First-principles data

## Mg$_3$Sn$_2$ZnO$_6$ [P4mm, tetragonal], under 4.5 GPa
rev-vdW-DF2 results
effective mass of electrons: 0.30 m_e

## InSiO$_3$ [P-31m, trigonal], -3% [1-100] uniaxial strain, lateral dimensions fixed
HSE06 results
effective mass of electrons: 0.36 m_e

## AgCdAlTe$_3$ [Cm, monoclinic]
MS2 results
effective mass of electrons: 0.12 m_e

## NiAs-type BaO [P63/mmc], at 8 GPa
TASK results
effective mass of electrons: 0.48 m_e
experimental value: BaO (phase not stated) at ambient pressure: electron mass 0.86 m_e (500 to 700 K, polaron, Hall mobility)

## C$_6$H$_{17}$AsN$_2$O$_5$ [P-1, triclinic]
PBEsol+D3(BJ) results
effective mass of electrons: 0.89 m_e

## delafossite InAgO$_2$ [R-3m, rhombohedral], +3.38% [1-100]/[11-20] shear strain
SCAN results
effective mass of electrons: 0.31 m_e

## monoclinic Ba$_2$BiTaO$_6$, under uniaxial strain of -4.5% in the [010] direction
GLLB-SC results
effective mass of electrons: 0.58 m_e

## La$_2$TaNbO$_8$ [C2, monoclinic], biaxial ε$_∥$ = +0.8%, (100) plane
PBEsol results
remark: doubtful
effective mass of electrons: 2.99 m_e

## BeMg3S2Se2 [R3m]
HLE16 results
effective mass of electrons: 0.33 m_e

## C4H21NO6 [P21/m], at 2 GPa
r2SCAN+D4 results
effective mass of electrons: 0.88 m_e

## Hf$_4$ZrS$_6$Se$_4$ [P3m1, trigonal], under 0.5 GPa
HLE16 results
effective mass of electrons: 0.75 m_e

## defect chalcopyrite mercury gallium selenide [I-4, tetragonal]
AM05 results
effective mass of electrons: 0.11 m_e

## KNaBeGeI$_6$ [R3, rhombohedral]
PBEsol results
remark: doubtful
effective mass of electrons: 0.89 m_e

## C3H6Cl6Si3 [P-1], at 0.5 GPa
rVV10 results
remark: doubtful
effective mass of electrons: 3.37 m_e

## In$_2$Si$_4$O$_{11}$ [P-1, triclinic]
HSE06+D3 results
effective mass of electrons: 0.60 m_e

## C6H10S6 [C2], at 6 GPa
r2SCAN+D3(BJ) results
effective mass of electrons: 1.46 m_e